DFT results

Task: estimate the r2SCAN meta-GGA result for monoclinic InGa4Sn2 in C2/c, #15.
Answer: Bader volume averaged over In sites 25.5 Å³, Bader volume averaged over Ga sites 21.3 Å³ and Bader volume averaged over Sn sites 27.6 Å³

Task: estimate the r2SCAN meta-GGA result for orthorhombic CaY2Pd3Al3 in Amm2, #38.
Answer: unscreened plasma energy of the conduction electrons 4.01 eV, smallest eigenvalue of the unscreened plasma frequency tensor 3.11 eV, lowest volume plasmon energy Ep 13.28 eV, localized surface plasmon resonance quality factor −ε1/ε2 at 633 nm 0.38, solar absorptivity of the opaque material 39 % and daylight transmittance of a 10 nm film 39 %

Task: estimate the r2SCAN meta-GGA result for ZrTaRu2Si2 in Pm.
Answer: 4d-projected local density of states at the Fermi level per eV per zirconium atom 0.42, 5d-projected local density of states at the Fermi level per eV per tantalum atom 0.74, 4d-projected local density of states at the Fermi level per eV per ruthenium atom 0.54 and 3p-projected local density of states at the Fermi level per eV per silicon atom 0.14

Task: estimate the r2SCAN meta-GGA result for orthorhombic SrPt6Au6 in Immm, #71.
Answer: computed band gap with SOC 0.00 eV

Q: What does r2SCAN meta-GGA give for Fe2Pt8Cu in C2/m?
A: The magnitude of the Fe spin magnetic moment with spin-orbit coupling is 3.43 μ_B and the net spin moment with SOC is 8.77 μB per formula unit.

Q: What does r2SCAN shifted to the HSE06 gap give for orthorhombic LaGd3V4O16 in C222, #21?
A: The photon energy at which the direct absorption coefficient reaches 1 μm⁻¹ is 4.79 eV, the computed excess of the optical onset over the energy gap is 0.27 eV, the photon energy at which the direct absorption coefficient reaches 10 μm⁻¹ is 5.19 eV, the optical absorption coefficient for vertical transitions at a wavelength of 589 nm is 0.00 per μm and the limiting efficiency of a 0.5-micrometre-thick solar cell based on the direct absorption spectrum is 0.0 %.

Task: estimate the r2SCAN meta-GGA result for Y2Ni2Ge3 in Cmcm.
Answer: 4d orbital population per Y atom (occupied states) 2.3, Y 4d-band center vs. EF (occupied states) -2.77 eV, 3d orbital population per Ni atom (occupied states) 8.9, Ni 3d-band center vs. EF (occupied states) -1.92 eV, 4s orbital population per Ge atom (occupied states) 1.3 and Ge 4s-band center vs. EF (occupied states) -9.16 eV

Task: estimate the r2SCAN meta-GGA result for orthorhombic La5CoIrAu2 in Cmc2_1, #36.
Answer: 5d orbital population per Ir atom (occupied states) 7.9, Ir 5d-band center vs. EF (occupied states) -2.82 eV, 5d orbital population per Au atom (occupied states) 9.6 and Au 5d-band center vs. EF (occupied states) -4.96 eV

Task: estimate the r2SCAN+rVV10 result for triclinic C14H12ClNO2 in P-1, #2.
Answer: ΔHf -0.19 eV atom⁻¹

Q: What does r2SCAN meta-GGA give for rhombohedral Zr3Fe8Ga in R3m, #160?
A: The computed band-gap energy is 0.00 eV.

Task: estimate the HSE06 hybrid DFT result for monoclinic C18H15ClO4 in P2_1, #4.
Answer: computed band-gap energy 3.80 eV

Task: estimate the r2SCAN+U result for Ba3Al2MoO8 in P-3m1.
Answer: Weiss constant θ -20 K